DFT results

compound, system, functional, remark, thermochemical threshold energy at 0 K [eV]
gas-phase negative ion formation via e⁻ + CH3CHF2 → CH3CF2⁻ + H, "parent molecule: 1,1-difluoroethane", PBE0-D3(BJ)//ωB97X-D3(BJ), not checked against measurements, 3.60